First-principles data

| Formula | Symmetry | System | Method | Remark | Result | experiment |
|---|---|---|---|---|---|---|
| AlMnF$_{5}$ | Cmcm | - | DFT (LDA) | - | largest atomic spin magnetic moment 4.881 μ_B | AlMnF5 (phase not stated): ordered moment = 4.05 μB (for Mn, 1.2 K) |
| NiBaSe$_{2}$O$_{8}$ | R$\bar{3}$ | - | DFT-r2SCAN | - | largest atomic spin magnetic moment 1.714 μ_B | - |
| W$_{2}$NdKO$_{8}$ | C2/m | - | TM | - | largest atomic spin magnetic moment 2.794 μ_B | - |
| Mo$_{3}$TiC$_{2}$N$_{2}$ | P3m1 | neutral molybdenum vacancy (site 1 of 3), 32 atoms/cell | DFT-HSE06 | - | largest atomic spin magnetic moment 0.635 μ_B | - |
| Mn$_{2}$HfMg$_{3}$N$_{6}$ | C2/m | - | PBEsol+SOC | not the ground state | largest atomic spin magnetic moment 2.741 μ_B; largest absolute orbital contribution to an atom's magnetic moment 0.014 μ_B | - |
| Gd$_{2}$RbCsSe$_{4}$ | P2/m | - | DFT-HSE06 | - | largest atomic spin magnetic moment 6.872 μ_B | - |
| MoNiF$_{6}$ | R$\bar{3}$ | neutral copper in an interstitial position, 32 atoms/cell | DFT-r2SCAN | doubtful: the result may have an error that comes from the set-up or the analysis | largest atomic spin magnetic moment 1.733 μ_B | - |
| TaBi$_{3}$O$_{7}$ | C222$_{1}$ | tungsten substituting for tantalum, site fraction 1/4 | SOGGA | doubtful: differences from other cells or methods may come from unequal k-meshes, smearings or other settings | largest atomic spin magnetic moment 0.545 μ_B | - |
| Ag2Cu2TeO6 | - | (010) film, about 9 Å thick (on the ordered crystal's own axes), with Co for the outermost Cu | DFT-PBEsol | - | largest atomic spin magnetic moment 2.361 μ_B | - |
| CrBa$_{2}$F$_{6}$ | Cmce | - | DFT-HSE06 | doubtful: two programs disagree under PBEsol | largest atomic spin magnetic moment 3.721 μ_B | - |
| CrAgRb$_{2}$Cl$_{6}$ | Fm$\bar{3}$m | - | BEEF-vdW | - | largest atomic spin magnetic moment 2.911 μ_B | - |
| (100)-oriented Fe$_{2}$YbGe$_{2}$ surface | I4/mmm | 7.7 Å thick | DFT-PBEsol | - | largest atomic spin magnetic moment 1.893 μ_B | - |
| (010)-oriented double perovskite PtNiLa$_{2}$O$_{6}$ surface | - | 11.3 Å thick | DFT-PBEsol | - | largest atomic spin magnetic moment 0.874 μ_B | - |
| (11$\bar{2}$0)-oriented CrFrSe$_{2}$ surface | R3m | 3.9 Å thick | r2SCAN+SOC | - | largest atomic spin magnetic moment 3.252 μ_B; largest absolute orbital contribution to an atom's magnetic moment 0.005 μ_B | - |
| La3Mn2N5 | Immm | (010) surface, 7.5 Å film | DFT-PBEsol | not the ground state; doubtful | largest atomic spin magnetic moment 2.477 μ_B | - |
| (100)-oriented VCs$_{2}$F$_{4}$ surface | I4/mmm | 4.2 Å thick | DFT-PBEsol | not the ground state | largest atomic spin magnetic moment 2.267 μ_B | - |
| Mg$_{2}$NaKP$_{2}$ | P4mm | neutral phosphorus vacancy (site 2 of 2), 24 atoms/cell | DFT-r2SCAN | - | largest atomic spin magnetic moment 0.142 μ_B | - |
| InCoF6 | R-3 | - | r2SCAN+rVV10 | - | largest atomic spin magnetic moment 3.211 μ_B | - |
| MnNaRb$_{2}$F$_{6}$ | - | (100) slab, thickness ≈ 12 Å | DFT-PBEsol | - | largest atomic spin magnetic moment 3.328 μ_B | - |
| gillardite (H$_{6}$Cu$_{3}$NiO$_{6}$Cl$_{2}$) | - | - | DFT-HSE06 | - | largest atomic spin magnetic moment 1.730 μ_B | - |
| Li2IrCl6 | R-3 | sheet, 2 layers | optB86b-vdW | doubtful: the smearing may have much effect on the result | largest atomic spin magnetic moment 0.597 μ_B | - |
| FeNaCs$_{2}$H$_{6}$ | P$\bar{3}$m1 | - | DFT-HSE06 | - | largest atomic spin magnetic moment 1.089 μ_B | - |
| Fe2InGa3Se8 | C2 | - | DFT-HSE06 | - | largest atomic spin magnetic moment 3.484 μ_B | - |
| FePdCl$_{4}$ | I$\bar{4}$ | - | DFT (LDA) | - | largest atomic spin magnetic moment 3.454 μ_B | - |
| Cs2NpBr6 | Fm-3m | (111) surface, 12.7 Å film | HISS | - | largest atomic spin magnetic moment 2.933 μ_B | - |
| AgMn$_{3}$N | P$\bar{4}$m2 | - | HSE03 | - | largest atomic spin magnetic moment 3.808 μ_B | AgMn3N (Pm-3m): ordered moment = 3.1 μB (for Mn) |
| antiperovskite Mn4N | Pm-3m | - | DFT-PBEsol | doubtful: a reported test of magnetic order or of stability may not show what is said of it | largest atomic spin magnetic moment 3.062 μ_B | ordered moment = 3.9 μB (for Mn, corner Mn site) |
| FeCu$_{2}$SiSe$_{4}$ | Fmm2 | - | DFT-r2SCAN | not the ground state | largest atomic spin magnetic moment 3.361 μ_B | - |
| MnV$_{2}$Br$_{6}$ | C2/m | free-standing 2D crystal, 1L nanosheet | optB86b-vdW | not the ground state | largest atomic spin magnetic moment 4.405 μ_B | - |
| NpSeO$_{5}$ | P2$_{1}$/m | free-standing 2D crystal, 1L nanosheet | PBEsol+U+D4 | - | largest atomic spin magnetic moment 0.816 μ_B | - |
| (110)-oriented MoZrO$_{4}$ surface | I4$_{1}$/amd | 8.8 Å thick | DFT-HSE06 | - | largest atomic spin magnetic moment 1.437 μ_B | - |
| H$_{4}$FeO$_{2}$Br$_{2}$ | C2/m | chromium substituting for iron, site fraction 1/5 | DFT-r2SCAN | - | largest atomic spin magnetic moment 3.513 μ_B | - |